Calculated properties

formula & space group & case & method & remark & result \\
\hline
α-aluminium oxide & - & Si–H complex (Si$_{Al}$–H$_{i}$), charge -1, spin 1/2, about C3 symmetry, nucleus: Al with 6 O at 1.88 to 1.96 Å, 3.1 Å from the atom with the most spin & PBEsol on HSE06 geometries & - & e²qQ/h of ²⁷Al 2.05 MHz; net unpaired spin inside the atomic Voronoi polyhedron 0.001 electrons \\
wurtzite aluminum nitride & P6$_3$mc, No. 186 & interstitial O atom, charge -1, spin 1/2, about Cs symmetry, nucleus: Al with 1 O at 1.73 Å and 3 N at 1.88 Å, 3.14 Å from the atom with the most spin & hybrid DFT (HSE06) & this charge is never the stable one & e²qQ/h of ²⁷Al 11.0 MHz; η$_{EFG}$ 0.24; net unpaired spin inside the atomic Voronoi polyhedron 0.000 electrons; l = 0 projected spin population in the atom's PAW sphere -0.001 electrons; local p-channel spin population (PAW-sphere projection) -0.001 electrons; N$_d$↑ − N$_d$↓ in the atom's PAW sphere 0.001 electrons \\